At the AFQMC on cohesion (against r²SCAN) level, Sr3CdS4 (Pmmm) shows a correction by AFQMC to the cohesive energy of -0.01 eV per atom.